Calculated properties

Crystal; Symmetry; System; Theory; Remark; Result
IrCoCu4Al6; P2/m; at 4 GPa; GGA-PBEsol; -; DOS near E_F (about ±0.4 eV) 0.342 states/eV per atom
ordered Zr0.5Ti0.5N; P3m1, trigonal; (0001)-plane biaxial strain: +1%; DFT-LDA; -; "DOS near E_F (about ±0.4 eV) 0.367 states/eV per atom; energy relative to the unstrained structure 3.005 meV atom⁻¹; mean in-plane stress σ_∥ (positive = tensile) 4.539 GPa"
Nb6Zn7; R-3m; -4.5% biaxial strain in the (0001) plane; DFT-LDA; -; "DOS near E_F (about ±0.4 eV) 0.625 states/eV per atom; mean in-plane stress σ_∥ (positive = tensile) -17.86 GPa"
δ-MoN; P63mc; -; rev-vdW-DF2; -; DOS near E_F (about ±0.4 eV) 0.396 states/eV per atom
NbZrSi2O8; I-4, tetragonal; -; GGA-PBEsol; doubtful; DOS near E_F (about ±0.4 eV) 0.244 states/eV per atom
RhCo3Ni4Al8; P4/mmm, tetragonal; -; GGA-PBEsol; -; DOS near E_F (about ±0.4 eV) 0.504 states/eV per atom
Ti3Ta3Ru4Cu2; P-3m1, trigonal; (0001)-plane biaxial strain: +2.4%; r²SCAN; doubtful: the average over energy may be far from the value at the Fermi level itself, and can even change the other way; DOS near E_F (about ±0.4 eV) 0.546 states/eV per atom
Ti2IrNiSi2; P21/m, monoclinic; uniaxial strain ε = +1.5% along [001]; GGA-PBE; doubtful: the average over energy may be far from the value at the Fermi level itself, and can even change the other way; DOS near E_F (about ±0.4 eV) 0.672 states/eV per atom